Compound & System & Method & Remark & Total-energy difference E − E_Cmc21 [meV atom⁻¹] \\
\hline
α-SnO & P4/nmm starting geometry & MACE-MPA-0 (machine-learned potential) & doubtful: it includes the strain energy of another functional's geometry & -121.5 \\